Simulation summary

Crystal & Symmetry & System & Functional & Remark & Result \\
\hline
alpha-Al₂O₃ & R3̄c & V_O–Mg_Al pair, lowest-energy configuration for each charge state & HSE & not checked against measurements & V_rel (q = 0) 3.5 Å³ \\
monoclinic ZrO₂ & - & Nb_Zr center, lowest-energy configuration for each charge state & HSE & not checked against measurements & V_rel (q = 0) -2.0 Å³ \\
monoclinic Ga₂O₃ & - & V_Ga–In_Ga pair, lowest-energy configuration for each charge state & DD-r²SCAN & not checked against measurements & trace of the relaxation volume tensor for q = -2, EF at the VBM 7.9 Å³; relaxation volume ΔV_rel of the -2 charge state, Fermi energy at the conduction band edge -6.5 Å³ \\
orthorhombic Ni₂Si & Pnma & V_Ni–F complex, minimum-energy V_Ni site, F neighbors: 1 Si & r²SCAN & rough, from a coarse k-mesh & relaxation volume ΔV_rel 3.6 Å³ \\